Computed values

Task: estimate the MS0 result for SrZrF6 (space group P312).
Answer: volume 18.6 Å³ per atom

Task: estimate the HSE06 result for Ti3W3Al2C4 (space group P-3m1).
Answer: density of states within about 0.4 eV of the Fermi level 0.318 states/eV per atom

Q: What does HSE06 give for ZnWN2 (space group P63mc)?
A: The volume is 10.5 Å³ per atom.

Task: estimate the PET-MAD-S 1.6 (machine-learned potential) result for TiRu2Ge (space group Fm-3m) (+3.6% shear strain between [110] and [001]) (remark: without LO-TO splitting).
Answer: highest zone-center phonon 240 cm⁻¹

Q: What does PBEsol give for zinc-blende InP (space group F-43m) (+2.4% uniaxial strain along [110])?
A: The lowest optical phonon at the zone centre (negative if imaginary) is 289.9 cm⁻¹, the mean lattice thermal conductivity at 300 K is 62.09 W/(m K) and the mean lattice thermal conductivity at 300 K with a single isotope of each element is 62.66 W/(m K).
Experimentally, unstrained InP (cubic, F-43m) has a thermal conductivity of 70 W/(m K).

Task: estimate the PBEsol result for LiBSiS4 (space group I-4).
Answer: computed smallest direct gap 2.914 eV

Q: What does LDA give for Pb2MgSSe2 (space group Imm2)?
A: The computed band gap is 0.28 eV.

Q: What does HSE06 give for FeB-type HfSi (space group Pnma) (remark: doubtful: it includes the strain energy of another functional's geometry)?
A: The formation energy is -0.89 eV per atom.
In the lab, it shows a formation enthalpy of -142 kJ/mol (298 K).

Q: What does PBEsol give for ZrNbSn (space group I4/mmm) (+1% biaxial strain in the (110) plane)?
A: The density of states within about 0.2 eV of the Fermi level is 0.575 states/eV per atom, the energy relative to the unstrained cell is 4.237 meV/atom and the mean in-plane stress, positive in tension is 3.182 GPa.

Q: What does HSEsol give for Ba2Cu2In (space group Immm) (on the lattice of Ba2Ag2In)?
A: The density of states within about 0.2 eV of the Fermi level is 0.612 states/eV per atom.

Q: What does PBEsol give for Sr4Sc4In3Ga (space group I4mm) (-2% uniaxial strain along [110])?
A: The volume is 30.0 Å³ per atom.

Task: estimate the DD-RSH-CAM result for KTlI2 (space group R3m) (+4.5% uniaxial strain along [11-20], other dimensions held).
Answer: computed band gap 4.57 eV

Q: What does vdW-DF give for Ca2ZrMnO6 (space group Fm-3m) (remark: not the ground state; doubtful: it includes the strain energy of another functional's geometry)?
A: The formation energy is -2.95 eV per atom.

Q: What does PBEsol give for In4AlGaP2Sb4 (space group P1)?
A: The volume is 29.3 Å³ per atom.

Task: estimate the HSE06 result for Ta4Mo (space group R-3m) (+1.5% uniaxial strain along [11-20]).
Answer: volume 17.6 Å³ per atom

Task: estimate the HSE06 result for CaZnGa2Al (space group I-4m2).
Answer: lowest optical phonon at the zone centre (negative if imaginary) 89.63 cm⁻¹

Q: What does HSE06 give for MnTiF6 (space group Fm-3m) (+2% uniaxial strain along [111]) (remark: doubtful: two programs disagree under PBEsol)?
A: The lowest optical phonon at the zone centre (negative if imaginary) is 13.72 cm⁻¹.

Q: What does PBEsol give for ordered Ge0.75Si0.25 (space group Pmma) (-1.5% biaxial strain in the (010) plane)?
A: The energy relative to the unstrained cell is 5.674 meV/atom and the mean in-plane stress, positive in tension is -2.664 GPa.

Q: What does PBEsol give for Cu2HgSiSe2S2 (space group Fmm2)?
A: The shear modulus (Hill average) is 26.95 GPa, the Young's modulus (Hill average) is 72.26 GPa, the highest zone-centre vibration of the computed cell is 456.6 cm⁻¹, the energy of mixing from Cu2HgSiS4 and Cu2HgSiSe4 in the I-42m structure is 6.629 meV/atom, the Poisson's ratio (Hill average) is 0.341 and the longitudinal speed of sound in a polycrystal is 4.350 km/s.

Q: What does HISS+SOC give for LiTlSSe (space group I212121)?
A: The computed smallest direct gap is 2.089 eV.

Q: What does HSE06 give for CsCl-type NiAl (+4.5% shear strain between [001] and [110]) (remark: without LO-TO splitting)?
A: The highest zone-center phonon is 323 cm⁻¹.

Task: estimate the MACE-MPA-0 (machine-learned potential) result for InPtAl5 (space group P4/mmm).
Answer: volume 18.3 Å³ per atom

Q: What does PBEsol give for TaAlCu4 (space group F-43m)?
A: The volume is 12.9 Å³ per atom.

Q: What does PET-OMAD-S (machine-learned potential) give for Ga3BNSb3 (space group Amm2)?
A: The shear modulus (Hill average) is 36.62 GPa, the Young's modulus (Hill average) is 93.78 GPa, the Poisson's ratio (Hill average) is 0.281, the longitudinal speed of sound in a polycrystal is 4.479 km/s, the transverse speed of sound in a polycrystal is 2.474 km/s and the elastic Debye temperature is 298.4 K.